- bare W(110) versus bare amorphous Al2O3, initial uptake of tetrakis(dimethylamido)hafnium after the inhibitor (dimethylamino)trimethylsilane (100 Pa; a full layer wherever it stays), precursor at 10 Pa: transition-state theory on rev-vdW-DF2//r²SCAN+rVV10 (no better than guessing on published processes) (remark: this method missed its lab check on sticking probabilities; first steps on ideal surfaces, not a film's selectivity; one patch of a glass that a learned potential made; the limits are for a further step that takes 1 s or no time; this approach missed its lab check on selectivity; uptake on W(110) may be too high; uptake on bare Al2O3 may be too high) lower limit of log10 of the uptake rate on W(110) over that on bare Al2O3 (150 °C) -2.4, lower limit of log10 of the uptake rate on W(110) over that on bare Al2O3 (250 °C) -2.4, lower limit of log10 of the uptake rate on W(110) over that on bare Al2O3 (350 °C) -2.4, upper limit of log10 of the uptake rate on W(110) over that on bare Al2O3 (150 °C) 0.1, upper limit of log10 of the uptake rate on W(110) over that on bare Al2O3 (250 °C) 2.2, upper limit of log10 of the uptake rate on W(110) over that on bare Al2O3 (350 °C) 3.6